DFT results

At the r²SCAN level, Ti4SnSiC2 (#187) (-1% uniaxial strain along [11-20]) shows an average transverse strain of 0.224 %. At the r²SCAN level, SrLa2Cu3Ag3 (#189) (-1.6% uniaxial strain along [11-20]) shows an average transverse strain of 0.723 %. At the PBEsol level, NiRh3Co4 (#99) (-2.25% uniaxial strain along [110]) shows an average transverse strain of 0.844 %. According to r²SCAN, stannite Cu2CdGeTe4 (+1% uniaxial strain along [001]) has an average transverse strain of -0.360 %. According to r²SCAN, Ti2CuAl2 (#160) (+2% uniaxial strain along [0001]) has an average transverse strain of -0.447 %. At the r²SCAN level, RhLiZnGa (#6) (+2.25% uniaxial strain along [001]) shows an average transverse strain of -0.535 %. According to r²SCAN, V3Zn2 (I4/mmm) (+1% uniaxial strain along [110]) has an average transverse strain of -0.531 %. According to r²SCAN, gamma-titanium aluminide (+0.75% uniaxial strain along [110]) has an average transverse strain of -0.226 %. According to r²SCAN, YSc4N5 (#166) (+2% uniaxial strain along [1-100]) has an average transverse strain of -0.361 %. At the HSE06 level, Ga5Al2Sb7 (#119) (-1.2% uniaxial strain along [001]) shows an average transverse strain of 0.385 %. At the r²SCAN level, hexagonal ditantalum nitride (#162) (+1.2% uniaxial strain along [1-100]) shows an average transverse strain of -0.333 %. At the r²SCAN level, Sc3As2Se (#164) (+1% uniaxial strain along [11-20]) shows an average transverse strain of -0.241 %. According to HSE06, Sr2AlNbO6 (P4/mmm) (+1% uniaxial strain along [001]) has an average transverse strain of -0.225 %. According to r²SCAN, Zr2N2Te (#164) (-0.75% uniaxial strain along [11-20]) has an average transverse strain of 0.229 %. According to r²SCAN, Ti2Rh4Ni2B (I4/mmm) (+1% uniaxial strain along [110]) has an average transverse strain of -0.341 %. At the PBEsol level, Dy2CuGa (#123) (-0.75% uniaxial strain along [001]) (remark: not the ground state) shows an average transverse strain of 0.281 %. At the r²SCAN level, Ga3Al3N4P2 (#156) (-4.5% uniaxial strain along [11-20]) shows an average transverse strain of 1.078 %. According to r2SCAN+rVV10, Ge3SiC4 (P-6m2) (+1% uniaxial strain along [11-20]) has an average transverse strain of -0.211 %. According to HSE06, CsKTeSe (#156) (-1.2% uniaxial strain along [11-20]) has an average transverse strain of 0.456 %. At the r²SCAN level, Nb2Mo5 (#139) (+1.6% uniaxial strain along [110]) shows an average transverse strain of -0.523 %. According to r2SCAN+D3(BJ), 1T-titanium ditelluride (+1% uniaxial strain along [11-20]) has an average transverse strain of -0.265 %. According to r²SCAN, BaMgZn2 (#160) (+2% uniaxial strain along [0001]) has an average transverse strain of -0.278 %. At the r²SCAN level, TiCo2NiSi5 (#156) (-0.8% uniaxial strain along [11-20]) shows an average transverse strain of 0.257 %. At the r²SCAN level, ScZrP2 (R-3m) (-1.2% uniaxial strain along [0001]) shows an average transverse strain of 0.360 %.